DFT results

Crystal; Space group; System; Functional; Result; experiment
orthorhombic ruthenium iridium oxide (Ru3IrO8); #47; substitutional N impurity at the O site (N_O) (site 2 of 4), doped with 6.25% nitrogen; GGA-PBE; "lattice parameter a 3.135 Å; cell parameter along the b axis 6.411 Å; length of lattice vector c 6.403 Å; ⟨dNN⟩ (dopant site, 3-fold coordination) 1.918 Å; volume change per atom 0.093 %"; -
trigonal SnSi5C3Ge3; #156; -; GGA-PBE; "lattice parameter a 3.597 Å; length of lattice vector c 17.95 Å"; -
tetragonal barium strontium niobium oxide (BaSrNb2O6); #123; -; r2SCAN meta-GGA; "lattice parameter a 4.066 Å; length of lattice vector c 8.144 Å; theoretical density 6.248 g cm⁻³; mean nearest-neighbour (NN) spacing 2.193 Å; average distance d_avg from Sr to the 12 nearest atoms 2.851 Å"; -
tetragonal intermetallic CoAl3; #123; substitutional Zn impurity at the Co site (Zn_Co), substituted fraction x = 1/8; r2SCAN meta-GGA; "lattice parameter a 2.737 Å; length of lattice vector c 7.445 Å; ⟨dNN⟩ (dopant site, 12-fold coordination) 2.611 Å; volume change per atom 1.130 %"; -
cubic copper nitride (Cu3N); #221; -; GGA-PBEsol; lattice parameter a 3.773 Å; a = 3.81 Å (D0_9)
cubic SrTiO3; #221; substitutional Nb impurity at the Ti site (Nb_Ti), substituted fraction x = 1/7; GGA-PBEsol; "lattice parameter a 3.915 Å; ⟨dNN⟩ (dopant site, 6-fold coordination) 1.970 Å; volume change per atom 1.468 %"; -
MoSSe; Cm; Bi substituting for Mo (next to 2 S and 4 Se), 1 in 8; PBE+D3(BJ); "lattice parameter a 25.32 Å; cell parameter along the b axis 3.308 Å; length of lattice vector c 5.703 Å; ⟨dNN⟩ (dopant site, 6-fold coordination) 2.720 Å; volume change per atom 4.765 %"; -
triclinic platinum lead oxide (Pt2PbO4); #2; substitutional Sn impurity at the Pt site (Sn_Pt) (site 3 of 4), substituted fraction x = 1/8; GGA-PBEsol; "lattice parameter a 5.598 Å; cell parameter along the b axis 6.163 Å; length of lattice vector c 6.697 Å; ⟨dNN⟩ (dopant site, 4-fold coordination) 2.077 Å; volume change per atom 1.839 %"; -
HfZrGe2O8; I-4; Al substituting for Ge (site 2 of 2), 1 in 4; GGA-PBE; "lattice parameter a 4.912 Å; length of lattice vector c 10.61 Å; ⟨dNN⟩ (dopant site, 4-fold coordination) 1.815 Å; volume change per atom -0.170 %"; -
tetragonal tungsten rhenium oxide (WReO6); #123; substitutional N impurity at the O site (N_O) (next to 2 Re), substituted fraction x = 1/24; GGA-PBE; "lattice parameter a 5.398 Å; length of lattice vector c 3.825 Å; ⟨dNN⟩ (dopant site, 2-fold coordination) 1.831 Å; volume change per atom 0.446 %"; -
tetragonal NaNbO3; P4/mbm; -; GGA-PBE; "lattice parameter a 5.528 Å; length of lattice vector c 3.976 Å; theoretical density 4.481 g cm⁻³; mean nearest-neighbour (NN) spacing 2.099 Å; average distance d_avg from Nb to the 6 nearest atoms 1.989 Å"; "a = 5.564, c = 3.943 Å (phase II, tetragonal, 873 K); NaNbO3 (lueshite, Pbcm): density = 4.44 g/cm³"
WC-type NbN; -; substitutional O impurity at the N site (O_N), doped at 1 in 18, biaxially strained by +1.5% in the (0001) plane; GGA-PBE; "lattice parameter a 2.999 Å; length of lattice vector c 2.874 Å; ⟨dNN⟩ (dopant site, 6-fold coordination) 2.274 Å; volume change per atom 0.162 %"; -
monoclinic SnSi3O8; #12; substitutional Sb impurity at the Si site (Sb_Si) (site 1 of 2), substituted fraction x = 1/9; GGA-PBE; "lattice parameter a 8.904 Å; cell parameter along the b axis 5.808 Å; length of lattice vector c 4.455 Å; ⟨dNN⟩ (dopant site, 6-fold coordination) 2.067 Å; volume change per atom 5.805 %"; -
wurtzite InN; P63mc; Ti substituting for In, 1 in 18; r2SCAN meta-GGA; "lattice parameter a 3.539 Å; length of lattice vector c 5.720 Å; ⟨dNN⟩ (dopant site, 4-fold coordination) 1.960 Å; volume change per atom -0.838 %"; -
monoclinic intermetallic Pt3Ag2; #12; substitutional Cd impurity at the Ag site (Cd_Ag), doped with 12.5% cadmium; r2SCAN meta-GGA; "lattice parameter a 8.755 Å; cell parameter along the b axis 4.028 Å; length of lattice vector c 6.224 Å; ⟨dNN⟩ (dopant site, 12-fold coordination) 2.849 Å; volume change per atom 0.587 %"; -
trigonal indium gallium aluminum phosphide (InGaAlP3); #156; -; GGA-PBE; "lattice parameter a 3.995 Å; length of lattice vector c 9.827 Å; theoretical density 3.722 g cm⁻³; mean nearest-neighbour (NN) spacing 2.410 Å; minimum interatomic distance 2.367 Å"; -